Computed values

- Ag3Ru4Te8SBr (space group P21), gap: HSE06: Meep, on r²SCAN+rVV10 with the gap of HSE06 mask's difference in best focus between two pitches 6.8 nm, contrast of the mask's dense lines 96.0 %
- CdGa4Bi4S (space group R3m), gap: HSE06: an index that was given by hand (remark: with an index that was given by hand) mask's difference in best focus between two pitches 6.3 nm, thickness for an optical density of 3 at 193 nm 51 nm, contrast of the mask's dense lines 94.7 %, film's refractive index n at 193 nm 1.80, film's extinction coefficient k at 193 nm 2.10
- SiSeS (space group P3221), gap: HSE06: Meep, on r²SCAN with the gap of HSE06 mask's difference in best focus between two pitches 10.6 nm, contrast of the mask's dense lines 100 %
- Hf18Rh2Bi7 (space group P-62m), gap: HSE06: Meep, on r²SCAN mask's difference in best focus between two pitches 7.1 nm, contrast of the mask's dense lines 94.3 %
- Ba4La4AlTi7O21N3 (space group P1), gap: HSE06: Meep, on r²SCAN with the gap of HSE06 mask's difference in best focus between two pitches 10.3 nm, contrast of the mask's dense lines 100 %
- Hf4NbPtBi2 (space group I4/mcm), gap: HSE06: Meep, on r²SCAN mask's difference in best focus between two pitches 6.6 nm, contrast of the mask's dense lines 94.1 %
- Bi3Rh3O11 (space group Pn-3), gap: HSE06: Meep, on r²SCAN mask's difference in best focus between two pitches 5.5 nm, contrast of the mask's dense lines 97.3 %
- Pb2LaCu3O7 (space group Pmmm), gap: HSE06: an index that was given by hand (remark: with an index that was given by hand) mask's difference in best focus between two pitches 13.0 nm, thickness for an optical density of 3 at 193 nm 71 nm, contrast of the mask's dense lines 99.6 %, film's refractive index n at 193 nm 2.96, film's extinction coefficient k at 193 nm 1.43
- α-ThSi2-type lanthanum disilicide (space group I41/amd), gap: HSE06: an index that was given by hand (remark: with an index that was given by hand) mask's difference in best focus between two pitches 6.1 nm, thickness for an optical density of 3 at 193 nm 58 nm, contrast of the mask's dense lines 96.5 %, film's refractive index n at 193 nm 1.84, film's extinction coefficient k at 193 nm 1.84
- LaIrSi3 (space group I4mm), gap: HSE06: an index that was given by hand (remark: with an index that was given by hand) mask's difference in best focus between two pitches 14.5 nm, thickness for an optical density of 3 at 193 nm 48 nm, contrast of the mask's dense lines 91.9 %, film's refractive index n at 193 nm 0.90, film's extinction coefficient k at 193 nm 2.34
- Sc3Hf4Ir4Pt3Sb7 (space group R3m), gap: HSE06: Meep, on r²SCAN with the gap of HSE06 mask's difference in best focus between two pitches 5.8 nm, contrast of the mask's dense lines 94.7 %
- Mo4Al3Ge5 (space group P1), gap: HSE06: Meep, on r²SCAN mask's difference in best focus between two pitches 6.9 nm, contrast of the mask's dense lines 91.6 %
- PtIrO2 (space group R-3m), gap: HSE06: Meep, on r²SCAN mask's difference in best focus between two pitches 13.8 nm, contrast of the mask's dense lines 99.9 %
- HfTiPt4Zn2 (space group P4/mmm), gap: HSE06: Meep, on PBEsol mask's difference in best focus between two pitches 7.6 nm, contrast of the mask's dense lines 94.4 %
- HgGeSe (space group P21/m), gap: HSE06: an index that was given by hand (remark: with an index that was given by hand) mask's difference in best focus between two pitches 6.0 nm, thickness for an optical density of 3 at 193 nm 57 nm, contrast of the mask's dense lines 95.9 %, film's refractive index n at 193 nm 1.80, film's extinction coefficient k at 193 nm 1.88
- Bi4Ta18O13 (space group P4/mmm), gap: HSE06: Meep, on r²SCAN mask's difference in best focus between two pitches 7.0 nm, contrast of the mask's dense lines 94.8 %